r²SCAN gives orthorhombic As1 Sb1 Sr3 (Pmmn) (cell parameters taken from Sr3AsBi) a calculated VBM–CBM gap of 1.22 eV.